formula, symmetry, method, remark, result
CuGaI4, I-4, r2SCAN + spin-orbit coupling, -, thermoelectric power of the undoped crystal at 900 K with density-of-states scattering -352 uV/K
In4Se3, #58, r2SCAN + spin-orbit coupling, "The undoped crystal's own electrons and holes change the coefficient by 10 μV/K or more up to 10¹⁸ per cm³ at 600 K and up to 10¹⁹ at 900 K, and the second set's often at heavier doping and lower temperature too. Those values, of which some even have their sign reversed, hang on the gap, and on giving electrons and holes the same relaxation time. r2SCAN usually makes a gap too narrow. HSE06 gives these bands a gap of 0.59 eV", thermoelectric power of the undoped crystal at room temperature with density-of-states scattering -488 uV/K; thermoelectric power of the undoped crystal at 600 K with density-of-states scattering -297 uV/K; thermoelectric power of the undoped crystal at 900 K with density-of-states scattering -232 uV/K
WGe2, #139, HSE06 + spin-orbit coupling, -, thermoelectric power of the undoped crystal at room temperature with density-of-states scattering 3 uV/K; thermoelectric power of the undoped crystal at 600 K with density-of-states scattering -5 uV/K; thermoelectric power of the undoped crystal at 900 K with density-of-states scattering -13 uV/K
Ca3Si2P4, #14, r2SCAN + spin-orbit coupling, "The undoped crystal's own electrons and holes change the coefficient by 10 μV/K or more up to 10¹⁸ per cm³ at 900 K, and the second set's often at heavier doping and lower temperature too. Those values hang on the gap, and on giving electrons and holes the same relaxation time. r2SCAN usually makes a gap too narrow. HSE06 gives these bands a gap of 1.52 eV", thermoelectric power of the undoped crystal at 600 K with density-of-states scattering 216 uV/K; thermoelectric power of the undoped crystal at 900 K with density-of-states scattering 44 uV/K